DFT-r2SCAN run on Ag3BrI2 (space group Cm, monoclinic), O_i^×, 30-atom cell, from the pure elements finished: formation enthalpy = 0.95 eV
PBEsol+U run on Cu3V2O8 (space group P-1), Hf substituting for V, 1 in 4 (remark: doubtful: the moment doesn't fit the electron count, so bands are partly filled on this k-mesh) finished: total spin magnetic moment of the cell = 4.066 μ_B, largest local magnetic moment (spin contribution) = 0.694 μ_B
DFT-HSE06 run on Y2AlGaO6 (yttrium aluminum gallium oxide) (space group P2_1/c, monoclinic) finished: density ρ = 5.830 g/cm^3, average nearest-neighbor distance = 1.983 angstrom, length of lattice vector a = 5.208 angstrom, lattice parameter b = 5.439 angstrom, c lattice constant = 9.088 angstrom, angle between the a and c axes of the conventional cell = 124.9 deg
DFT-PBEsol run on La10Ge3As3 (space group P-62m, hexagonal), Si_Ge, 1 in 6 finished: substitution energy = 0.38 eV
EV93 run on La2CoAlO6 (space group R-3) finished: reciprocal of the direction-averaged inverse hole effective mass = 3.548 m₀
DFT-PBEsol run on intermetallic Fe2PtAu (space group P4/mmm, tetragonal), (110) surface plane, 7.6 Å film finished: surface formation energy = 2.05 J/m^2
DFT-PBEsol run on intermetallic Ir4Co (space group C2/m, monoclinic), C_i^×, 30-atom cell (remark: doubtful: it relaxed to a cell whose proportions differ from the given one's by over 8%) finished: DOS near EF (about ±0.4 eV) = 1.077 states/eV per atom, spin polarisation in the vicinity of the Fermi level = -1.90 %, total spin magnetic moment of the cell = 7.704 μ_B, largest local magnetic moment (spin contribution) = 1.216 μ_B
HISS run on Na2LiCoH6 (sodium lithium cobalt hydride) (space group P-3m1, trigonal), (11-20) surface plane, 10.0 Å film finished: calculated bandgap energy = 4.62 eV
MACE-MPA-0 (machine-learned potential) run on intermetallic Zr4NiGa (space group I422, tetragonal) finished: C44 = 39.46 GPa, Poisson's ratio (Voigt–Reuss–Hill average) = 0.357, polycrystalline longitudinal sound velocity = 4.542 km s⁻¹, transverse elastic wave velocity in the polycrystal = 2.140 km s⁻¹, Debye temperature from elastic wave velocities = 266.2 K
DFT-HSE06 run on SnGe7 (space group R3), In substituting for Ge (site 1 of 3), 1 in 28 finished: substitution energy = 0.36 eV
DFT-PBEsol run on KGeF3 (space group P21/m), neutral F vacancy (4-fold site), 30-atom cell finished: average nearest-neighbor outward relaxation at the defect site = 0.334 angstrom, maximum host-atom displacement = 0.668 angstrom
r²SCAN+D4 run on ThCuPO (space group P4/nmm), (100) surface, 7.7 Å film finished: surface formation energy = 1.69 J/m^2
MS1 run on Zr2InC (zirconium indium carbide) (space group R-3m, rhombohedral) finished: DOS near EF (about ±0.4 eV) = 0.327 states/eV per atom
DFT-r2SCAN run on ZnVO3 (zinc vanadium oxide) (space group Pnma, orthorhombic), (001) surface plane, 7.5 Å film finished: calculated bandgap energy = 0.00 eV
DFT-PBEsol run on Ga2Al2AsSb3 (space group Cm, monoclinic) finished: formation energy from the elements = -0.17 eV/atom
DFT-PBEsol run on Fe2PtNiN (iron platinum nickel nitride) (space group P4/mmm, tetragonal) finished: DOS near EF (about ±0.4 eV) = 0.835 states/eV per atom, spin polarisation in the vicinity of the Fermi level = -54.08 %, largest local magnetic moment (spin contribution) = 2.446 μ_B